Simulation summary

We ran HSE06 on cubic Ra₂MgF₆ (space group Fm3̄m) and found that its calculated smallest direct gap is 8.99 eV.

When rhombohedral Ti₂NiBe₃ (space group R3̄m) is calculated with r2SCAN, the volume is 11.3 Å^3/atom.

When trigonal KNaLi₂(SO₄)₂ (space group P3̄m1) is calculated with r2SCAN, the electronic part of the relative permittivity (ε_el) is 2.18.

We ran HSE06 on BiAl2S4 (space group P4/nnc) and found that its calculated smallest direct gap is 3.50 eV.

We ran r2SCAN on tetragonal LiPd₄InSi (space group P4/mmm) and found that its modulus of rigidity (G) is 49.7 GPa and its elastic modulus is 133 GPa.

We ran r2SCAN+rVV10 with independent particles and HSE06's gap on Mo3Se2S4 (space group Cmcm) and found that its independent-particle electronic dielectric constant is 12.11, its variation of the optical absorption onset with polarisation is 0.70 eV, its theoretical maximum solar cell efficiency for a film 500 nm thick is 13.2 % and its optical absorption coefficient α at 589 nm is 3.73 per μm.

We ran r2SCAN+rVV10 on hexagonal AuScS₂ (space group P6₃/mmc) and found that its mass density is 5.68 g/cm^3, its energy relative to competing phases is 36 meV atom⁻¹ and its E_coh per atom is 4.91 eV per atom.

We ran r2SCAN on Pd6SnTe2 (space group I4mm) and found that its volume is 19.0 Å^3/atom.

We ran r2SCAN+rVV10 on Na2AgRe3O12 (space group C2/c) (window: 700 1400) and found that its position of the strongest Raman peak between 700 and 1400 cm⁻¹ is 973 1/cm, its scattering efficiency S of the strongest band at Raman shifts from 700 to 1400 cm⁻¹ is 856.5 10⁻⁹ per cm and steradian, its total Raman dS/dΩ (non-LO modes, 700–1400 cm⁻¹) is 1184.7 10⁻⁹ per cm and steradian, its peak area of the strongest Raman mode in the 700–1400 cm⁻¹ region normalized to the area of the entire spectrum is 36 % and its ω_max(Γ) without LO-TO splitting is 983 1/cm.

We ran r2SCAN, static, by perturbation theory on α-cristobalite GaPO₄ and found that its powder average of the second-order non-linear coefficient d at zero frequency is 0.58 pm/V and its max. static d_eff (all polarizations parallel) is 0.79 pm/V.

We ran r2SCAN on cubic ZrO₂ (space group Fm3̄m) and found that its electronic part of the relative permittivity (ε_el) is 5.32, its lowest optical phonon frequency is 245 1/cm, its max. Gamma-point phonon frequency (incl. LO/TO splitting) is 666 1/cm, its maximum refractive index n over all polarization directions is 2.31 and its maximum principal value of the zirconium Born effective charge tensor is 5.69 e. When ZrO2 (Fm-3m) is measured, the electronic permittivity is 4.8 (cubic).

When triclinic PbGeBr₂Cl₂ (space group P1) is calculated with rev-vdW-DF2, the energy relative to competing phases is 36 meV atom⁻¹.

When rhombohedral AuSiP (space group R3m) is calculated with optB86b-vdW, the mass density is 6.98 g/cm^3 and the energy relative to competing phases is -81 meV atom⁻¹.

When trigonal GeBr₂ (space group P3̄) is calculated with HSE06, the calculated band gap is 3.11 eV.

When tetragonal K₃TlF₄ (space group I4/mmm) is calculated with r2SCAN, the electron effective mass m* is 0.93 m_0.

When Y2FeN3 (space group Immm) is calculated with r2SCAN, the largest principal effective mass of holes is 1.58 m_0, the energy separation between the highest and second-highest valence bands at the VBM k-point is 0.16 eV, the closest approach in energy of the next band to the lowest conduction band in the vicinity of the CBM is 0.09 eV and the minimum energy spacing between the highest and second-highest valence bands near the band edge is 0.05 eV.

When triclinic CdZnV₄O₁₂ (space group P1̄) is calculated with r2SCAN, the mass density is 4.61 g/cm^3, the energy relative to competing phases is 4 meV atom⁻¹ and the E_coh per atom is 5.39 eV per atom.

We ran r2SCAN+U on monoclinic Ac₂CoFeO₆ (space group C2/m) and found that its volume is 12.1 Å^3/atom.

When hexagonal NaLiO (space group P6₃/mmc) is calculated with vdW-DF3-opt2, the heat of formation is -1.61 eV per atom.

When cubic Ra₂YPaO₆ (space group Fm3̄m) is calculated with r2SCAN, the electronic part of the relative permittivity (ε_el) is 4.09, the frequency of the softest optical mode at the Brillouin-zone center is -98 1/cm and the max. Gamma-point phonon frequency (incl. LO/TO splitting) is 758 1/cm.

When monoclinic LiC₂O₂ (space group C2/m) is calculated with DD-r2SCANH, the calculated band gap is 5.37 eV.

We ran PBEsol on tetragonal MgTiAl₂ (space group P4/mmm) and found that its heat of formation is -0.24 eV per atom.

When orthorhombic YScP (space group Pnma) is calculated with PBEsol, the magnetic moment is 0.00 Bohr magnetons per atom.

We ran r2SCAN+rVV10 on Li2ZnSb (space group F-43m) and found that its calculated band gap is 0.00 eV.